Calculated properties

compound, space group, system, theory, remark, result
Rb2VCl3F, Immm, -, HSE06, not the ground state, maximum first-shell F–neighbour separation r_max 2.114 Å
Cs2TiF4Cl2, C2/m, +0.8% biaxial strain in the (001) plane, PBEsol, -, maximum first-shell F–neighbour separation r_max 1.854 Å; out-of-plane strain normal to (001) -1.049 %